DFT results

compound  symmetry  system  theory  remark  result
initially bare (10-10) surface of GaN after replacing 4.1 N per nm² with 3 F each  -  0.99 nm² surface cell  RPBE//r²SCAN+rVV10  -  shift of the vacuum level from the unmodified surface (against the potential deep in the slab) 2.46 eV
interstitial H in amorphous In-Sn-O with an In/Sn atomic ratio of 5/1  -  model 4 (155 atoms/cell)  HSE06 + transition-state theory with r²SCAN prefactors  a learned potential made the glass; the activation energy is too high, to judge by measurements on In-Ga-Zn oxides  log10 of the defect's diffusivity in cm²/s (charge +1, at 100 °C) -21.0; log10 of the defect's diffusivity in cm²/s (charge +1, at 200 °C) -16.8; log10 of the defect's diffusivity in cm²/s (charge +1, at 300 °C) -14.1; log10 of the defect's diffusivity in cm²/s (charge +1, at 400 °C) -12.3
PtAl2  Fm-3m  fluorite-type structure, in uniaxial strain normal to (110), lateral lattice held  GGA-PBEsol  past the first instability in r2SCAN  true tensile stress (at 18% tensile strain) 24.0 GPa; true tensile stress (at 21% tensile strain) 24.9 GPa; true tensile stress (at 22.4% tensile strain) 24.9 GPa; true tensile stress (at 24% tensile strain) 24.9 GPa; true tensile stress (at 27% tensile strain) 24.2 GPa
MFM capacitor at V = 0 (film: Pca21 Hf0.5Zr0.5O2 (001), both electrodes: TiN (111) with Ti termination)  -  8 cation planes thick, ordered alloy, rock-salt TiN strained to fit the film, single domain, polarization counted from cubic fluorite, with Si in place of all the outermost cations at its top interface, polarized toward the top interface  TASK on r²SCAN+rVV10 geometries  not checked against measurements; an interface reacted  out-of-plane electric field in the film (negative if it opposes the polarization) -2.9 MV/cm
AlN (aluminium nitride)  -  complex formed by scandium at the aluminum position and calcium at the aluminum position, q = -1  r²SCAN  -  Bader charge of N (one atom 3.1 Å from the defect's centre) -2.26 e; Bader charge of N (one atom 3.2 Å from the defect's centre) -2.26 e; Bader charge of N (one atom 3.6 Å from the defect's centre) -2.32 e; Bader charge of Al (one atom 3.8 Å from the defect's centre) 2.39 e; Bader charge of Al (one atom 4.1 Å from the defect's centre) 2.40 e; Bader charge of N (one atom 4.3 Å from the defect's centre) -2.40 e
amorphous In-Ga oxide (In:Ga = 1:2)  -  O atom (bonded to 4 Ga at 1.83 to 2.10 Å), defect-free, quenched sample 8  LAK on r²SCAN geometries  such values missed their lab check; a learned potential made the glass  quadrupole coupling C_Q of ¹⁷O -2.73 MHz
α-aluminum(III) oxide  R-3c, rhombohedral  complex formed by interstitial copper and magnesium at the aluminum position, -1 charge state, S = 1/2, symmetry close to C3  PBEsol on HSE06 geometries  this charge is never the stable one  net spin on all the Al atoms 0.30 electrons; net spin on all the Cu atoms 0.19 electrons; net spin on all the Mg atoms 0.00 electrons; net spin on all the O atoms 0.50 electrons
CoSi2 (cobalt disilicide)  Fm-3m, cubic  gallium at the cobalt position, chemical-potential range limited by precipitation of the pure elements or by vacancies forming spontaneously, without other compounds as competing phases  r²SCAN  not checked against measurements  solution energy (Co-rich, Ga from bulk Ga) 2.09 eV; solution energy (Si-rich, Ga from bulk Ga) 0.86 eV
monoclinic hafnium(IV) oxide  -  complex formed by interstitial hydrogen and niobium at the hafnium position, charge +1, spin 1/2, about C1 symmetry, nucleus: O with 1 Nb at 2.09 Å and 3 Hf at 2.15 to 2.25 Å, 2.09 Å from the atom with the most spin  HSE  -  principal ¹⁷O hyperfine value (smallest in size) 5.10 MHz; principal ¹⁷O hyperfine value (middle in size) 6.78 MHz; principal ¹⁷O hyperfine value (largest in size) -13.5 MHz; core-polarization part of the isotropic ¹⁷O hyperfine coupling 3.47 MHz
substitutional Au on the Ti site in amorphous Ti47N33O20  -  mean of the per-site values  PBEsol on r²SCAN geometries  not checked against measurements; a learned potential made the glass; some hops don't start from their lowest state; only 2 sites gave a value; sites were chosen for an easy hop of the host's atom  barrier to hop into a neighbouring Ti vacancy 1.05 eV
diamond (carbon)  -  complex formed by a monovacancy and substitutional bismuth, at the global minimum of its migration energy profile  r²SCAN  depends on the cell's size; this method missed its lab check  lowest principal value of the elastic dipole (positive if it expands the crystal) (charge -1, Fermi level at the valence band top) 7.2 eV; middle principal value of the elastic dipole (positive if it expands the crystal) (charge -1, Fermi level at the valence band top) 56.1 eV; highest principal value of the elastic dipole (positive if it expands the crystal) (charge -1, Fermi level at the valence band top) 56.1 eV
the reaction cyclo[C(CH2CH3)(O)CHCCCH]* → CH3CH2C(O)CHCCCH* on Ir(100)  -  -  rev-vdW-DF2  not checked against measurements  reaction energy (each species adsorbed separately) -0.41 eV